Crystal	Space group	System	Functional	Remark	Result
Sn$_{2}$K	P6$_{3}$/mmc, #194	r2SCAN structure	HSE06 + Boltzmann transport with a constant mean free path	the same calculation in r2SCAN missed its lab check	Hall carrier density at 295 K from the absolute value of the average Hall coefficient 4.20 ×10²² cm⁻³; Hall-effect mobility at 295 K per nm of carrier mean free path 0.873 cm² V⁻¹ s⁻¹
SrNiSn3	I4mm	r2SCAN structure	PBEsol + Boltzmann transport with a constant mean free path	the same calculation in r2SCAN missed its lab check	Hall carrier density at 295 K from the absolute value of the average Hall coefficient 9.21 ×10²² cm⁻³; Hall-effect mobility at 295 K per nm of carrier mean free path 0.356 cm² V⁻¹ s⁻¹
Ru$_{2}$B$_{3}$	P6$_{3}$/mmc, #194	r2SCAN structure	PBEsol + Boltzmann transport with a constant mean free path	the same calculation in r2SCAN missed its lab check	Hall carrier density at 295 K from the absolute value of the average Hall coefficient 2.81 ×10²² cm⁻³; Hall-effect mobility at 295 K per nm of carrier mean free path 1.50 cm² V⁻¹ s⁻¹
La2BiO2	I4/mmm	r2SCAN structure	HSE06 + Boltzmann transport with a constant mean free path	the same calculation in r2SCAN missed its lab check; so anisotropic that a polycrystal's value can lie far from the mean; numerically unsure, as it hardly conducts in one direction	Hall carrier density at 295 K from the absolute value of the average Hall coefficient 1.95 ×10²² cm⁻³
SnCa$_{2}$Ge$_{2}$	P4/mbm, #127	r2SCAN structure	HSE06 + Boltzmann transport with a constant mean free path	the same calculation in r2SCAN missed its lab check	Hall carrier density at 295 K from the absolute value of the average Hall coefficient 3.67 ×10²² cm⁻³; Hall-effect mobility at 295 K per nm of carrier mean free path 0.880 cm² V⁻¹ s⁻¹
NiMo$_{3}$B$_{3}$	Cmcm, #63	r2SCAN structure, axes a < b < c	LAK + Boltzmann transport with a constant mean free path	the same calculation in r2SCAN missed its lab check	Hall carrier density at 295 K from the absolute value of the average Hall coefficient 2.39 ×10²² cm⁻³; Hall-effect mobility at 295 K per nm of carrier mean free path 1.81 cm² V⁻¹ s⁻¹
WC-type MoC	-	r2SCAN structure	HSE06 + Boltzmann transport with a constant mean free path	the same calculation in r2SCAN missed its lab check	Hall carrier density at 295 K from the absolute value of the average Hall coefficient 1.05 ×10²² cm⁻³; Hall-effect mobility at 295 K per nm of carrier mean free path 2.97 cm² V⁻¹ s⁻¹
AgAuCd2	Fm-3m	r2SCAN structure	r²SCAN + SOC + Boltzmann transport with a constant mean free path	the same calculation in r2SCAN missed its lab check; the lattice has imaginary phonons at 295 K in one or more functionals	Hall carrier density at 295 K from the absolute value of the average Hall coefficient 11.1 ×10²² cm⁻³; Hall-effect mobility at 295 K per nm of carrier mean free path 0.579 cm² V⁻¹ s⁻¹
Sc$_{4}$BCl$_{6}$	Pbam, #55	r2SCAN structure, axes c < a < b	r²SCAN + Boltzmann transport with a constant mean free path	this method missed its lab check; so anisotropic that a polycrystal's value can lie far from the mean	Hall carrier density at 295 K from the absolute value of the average Hall coefficient 0.138 ×10²² cm⁻³
CsCl-type RuTi	-	r2SCAN structure	PBEsol + Boltzmann transport with a constant mean free path	the same calculation in r2SCAN missed its lab check	Hall carrier density at 295 K from the absolute value of the average Hall coefficient 3.15 ×10²² cm⁻³; Hall-effect mobility at 295 K per nm of carrier mean free path 1.30 cm² V⁻¹ s⁻¹
Pt$_{3}$NaO$_{4}$	Pm$\bar{3}$n, #223	r2SCAN structure	LAK + Boltzmann transport with a constant mean free path	the same calculation in r2SCAN missed its lab check	Hall carrier density at 295 K from the absolute value of the average Hall coefficient 51.3 ×10²² cm⁻³; Hall-effect mobility at 295 K per nm of carrier mean free path 0.0536 cm² V⁻¹ s⁻¹
skutterudite Os$_{4}$LaAs$_{12}$	-	r2SCAN structure	r²SCAN + SOC + Boltzmann transport with a constant mean free path	the same calculation in r2SCAN missed its lab check	Hall carrier density at 295 K from the absolute value of the average Hall coefficient 0.417 ×10²² cm⁻³; Hall-effect mobility at 295 K per nm of carrier mean free path 4.21 cm² V⁻¹ s⁻¹
LuNi4P2	P42/mnm	r2SCAN structure	LAK + Boltzmann transport with a constant mean free path	the same calculation in r2SCAN missed its lab check	Hall carrier density at 295 K from the absolute value of the average Hall coefficient 2.41 ×10²² cm⁻³; Hall-effect mobility at 295 K per nm of carrier mean free path 1.56 cm² V⁻¹ s⁻¹
RhLi$_{4}$H$_{4}$	I4/m, #87	r2SCAN structure	HSE06 + Boltzmann transport with a constant mean free path	the same calculation in r2SCAN missed its lab check	Hall carrier density at 295 K from the absolute value of the average Hall coefficient 1.69 ×10²² cm⁻³; Hall-effect mobility at 295 K per nm of carrier mean free path 1.74 cm² V⁻¹ s⁻¹
Chevrel phase Mo$_{6}$CaS$_{8}$	-	r2SCAN structure	PBEsol + Boltzmann transport with a constant mean free path	the same calculation in r2SCAN missed its lab check	Hall carrier density at 295 K from the absolute value of the average Hall coefficient 1.22 ×10²² cm⁻³; Hall-effect mobility at 295 K per nm of carrier mean free path 1.49 cm² V⁻¹ s⁻¹
PtLi$_{2}$Sb	F$\bar{4}$3m, #216	r2SCAN structure	LAK + Boltzmann transport with a constant mean free path	the same calculation in r2SCAN missed its lab check	Hall carrier density at 295 K from the absolute value of the average Hall coefficient 2.43 ×10²² cm⁻³; Hall-effect mobility at 295 K per nm of carrier mean free path 2.21 cm² V⁻¹ s⁻¹
CuCaP	P6$_{3}$/mmc, #194	r2SCAN structure	r²SCAN + Boltzmann transport with a constant mean free path	this method missed its lab check; its Fermi surface is small, so slight doping could change this greatly; it has a gap, or nearly one, in some functional, so may be no metal; the bands' parts of the mean Hall coefficient nearly cancel, so unequal scattering could change even its sign; so anisotropic that a polycrystal's value can lie far from the mean	Hall carrier density at 295 K from the absolute value of the average Hall coefficient 0.0535 ×10²² cm⁻³; Hall-effect mobility at 295 K per nm of carrier mean free path 2.09 cm² V⁻¹ s⁻¹
BaAu2Sb2	P21/m	r2SCAN structure, axes b < a < c	PBEsol + Boltzmann transport with a constant mean free path	the same calculation in r2SCAN missed its lab check; without dispersion, so weakly bound layers or chains may lie too far apart; so anisotropic that a polycrystal's value can lie far from the mean	Hall carrier density at 295 K from the absolute value of the average Hall coefficient 2.53 ×10²² cm⁻³; Hall-effect mobility at 295 K per nm of carrier mean free path 1.05 cm² V⁻¹ s⁻¹
Pd$_{2}$BaP$_{4}$	I4/mmm, #139	r2SCAN structure	LAK + Boltzmann transport with a constant mean free path	the same calculation in r2SCAN missed its lab check	Hall carrier density at 295 K from the absolute value of the average Hall coefficient 0.353 ×10²² cm⁻³; Hall-effect mobility at 295 K per nm of carrier mean free path 5.25 cm² V⁻¹ s⁻¹
NbPS	Immm	r2SCAN structure, axes a < b < c	HSE06 + Boltzmann transport with a constant mean free path	the same calculation in r2SCAN missed its lab check; so anisotropic that a polycrystal's value can lie far from the mean	Hall carrier density at 295 K from the absolute value of the average Hall coefficient 0.737 ×10²² cm⁻³; Hall-effect mobility at 295 K per nm of carrier mean free path 2.94 cm² V⁻¹ s⁻¹
Nb$_{2}$Se	C2/m, #12	r2SCAN structure, axes b < c < a	r²SCAN + SOC + Boltzmann transport with a constant mean free path	the same calculation in r2SCAN missed its lab check	Hall carrier density at 295 K from the absolute value of the average Hall coefficient 0.945 ×10²² cm⁻³; Hall-effect mobility at 295 K per nm of carrier mean free path 2.47 cm² V⁻¹ s⁻¹
YGe$_{3}$	Cmcm, #63	r2SCAN structure, axes c < a < b	LAK + Boltzmann transport with a constant mean free path	the same calculation in r2SCAN missed its lab check; so anisotropic that a polycrystal's value can lie far from the mean	Hall carrier density at 295 K from the absolute value of the average Hall coefficient 14.7 ×10²² cm⁻³; Hall-effect mobility at 295 K per nm of carrier mean free path 0.261 cm² V⁻¹ s⁻¹
MgCu2-type LaAl$_{2}$	-	r2SCAN structure	HSE06 + Boltzmann transport with a constant mean free path	the same calculation in r2SCAN missed its lab check	Hall carrier density at 295 K from the absolute value of the average Hall coefficient 1.59 ×10²² cm⁻³; Hall-effect mobility at 295 K per nm of carrier mean free path 2.45 cm² V⁻¹ s⁻¹
Os$_{2}$LuSi$_{2}$	I4/mmm, #139	r2SCAN structure	HSE06 + Boltzmann transport with a constant mean free path	the same calculation in r2SCAN missed its lab check	Hall carrier density at 295 K from the absolute value of the average Hall coefficient 2.97 ×10²² cm⁻³; Hall-effect mobility at 295 K per nm of carrier mean free path 1.63 cm² V⁻¹ s⁻¹